Computed values

Sc3Si5 (P31m), Al substituting for Si (6-fold site), 1 in 15 by r2SCAN+SOC → average DOS within approximately ±0.4 eV of the Fermi level 0.328 states/eV per atom
Rb2K2CdP2 (R-3m), (11-20) surface, 5.8 Å film by r2SCAN+D3(BJ) → electron affinity χ 1.15 eV
monoclinic KCu3Se2 (C2/m), neutral potassium self-interstitial (K_i), 36-atom supercell, referenced to the pure elements by rVV10 (remark: doubtful: it includes the strain energy of another functional's geometry) → E_f 1.74 eV
rhombohedral TiCuNi4 (R3m) by DFT-PBEsol → average DOS within approximately ±0.4 eV of the Fermi level 1.120 states/eV per atom, G_Hill 95.79 GPa, VRH Young's modulus 248.6 GPa, ω_max(Γ) of the simulation cell 457.1 cm-1, energy of mixing ΔE_mix (reference states: TiCu5 and TiNi5, both in space group F-43m) 2.851 meV atom⁻¹, isotropic Poisson ratio (VRH) 0.298
HfSiO4 (I41/amd), Re substituting for Si, 25% Re by DFT-r2SCAN → total magnetic moment per cell 3 μ_B, largest local magnetic moment (spin contribution) 1.375 μ_B
tetragonal Mg2Zn2S3Se (P4/mmm) by rMS-RPBEl → E_f -0.83 eV per atom
cubic SrCaSn (F-43m), (110) slab, 13.6 Å thick by DFT-HSE06 → VBM depth below vacuum 3.42 eV
orthorhombic CGe3 (Pmmn) by GFN1-xTB (tight binding) → polycrystalline P-wave velocity 5.562 km s⁻¹, S-wave velocity of the polycrystalline material 3.046 km s⁻¹, elastic Debye temperature θD 384.8 K
rhombohedral Nb2Cr3Mo (R-3m) by rSCAN → average DOS within approximately ±0.4 eV of the Fermi level 1.076 states/eV per atom
tetragonal TaAs (I41md), arsenic-site niobium (NbAs), site fraction 1/18 by DFT-r2SCAN → ΔE_sub 4.02 eV
orthorhombic RhPt3In (Cmcm), (001) slab, 7.9 Å thick by rev-vdW-DF2 → work function 5.31 eV
hexagonal Fe3Al (P63/mmc) by BLYP → average DOS within approximately ±0.2 eV of the Fermi level 0.698 states/eV per atom, spin polarisation near the Fermi level -27.43 %, largest local magnetic moment (spin contribution) 2.218 μ_B; vs lab value: Fe3Al (D03, Fm-3m): ordered moment 2.14 μB (for Fe, the other Fe site, not Fe1)
tetragonal Ga4Al3P7 (I-4m2) by GFN1-xTB (tight binding) → bulk elastic modulus 69 GPa
rhombohedral Zr2TiVC4 (R3m) by DFT-PBEsol → E_f -0.75 eV per atom
tetragonal Lu5ScAl2N (I4mm) by DFT-r2SCAN → average volume per atom 21.7 Å³/atom
orthorhombic Ta2NbAsP2 (Amm2), (110) slab, 9.5 Å thick by r2SCAN+D3(BJ)-ATM+SOC (remark: doubtful: it includes the strain energy of another functional's geometry) → surface energy 3.04 J m-2